Simulation summary

## chalcopyrite CuBS2(101) grown on cubic SrSe(100)
r²SCAN+rVV10 results
work of separation: 0.965 J/m²
shortest distance across: 2.34 Å
interface dipole: 1.19 eV

## tetragonal TiAl3(112) grown on hexagonal Cr2AlC(0001)
r²SCAN+rVV10 results
work of separation: 5.10 J/m²
shortest distance across: 2.58 Å
contact potential: -0.493 eV

## orthorhombic MoO3(100) grown on triclinic CaGe2O5(100)
r²SCAN+rVV10 results
work of separation: 0.368 J/m²
shortest distance across: 2.44 Å
interface dipole: -0.118 eV

## cubic KMnF3(100) grown on tetragonal BiOI(001)
r²SCAN+rVV10 results
work of separation: 0.351 J/m²
shortest distance across: 2.96 Å
interface dipole: -0.585 eV

## P6/mmm ZrB2(10-11) on Fm-3m MgO(100)
r²SCAN+rVV10 results
remark: this method failed a lab check: work of separation
work of separation: 1.19 J/m²

## cubic HfB12(100) grown on tetragonal ZrS(001)
r²SCAN+rVV10 results
work of separation: 2.08 J/m²
shortest distance across: 2.04 Å
contact potential: 1.27 eV

## hexagonal Sm(0001) grown on hexagonal MoSe2(0001)
r²SCAN+rVV10 results
remark: this method failed a lab check: work of separation
work of separation: 1.42 J/m²

## hexagonal NbN(10-12) grown on cubic ZnAl2O4(100), lattice match 3
r²SCAN+rVV10 results
remark: this method failed a lab check: work of separation
work of separation: 4.44 J/m²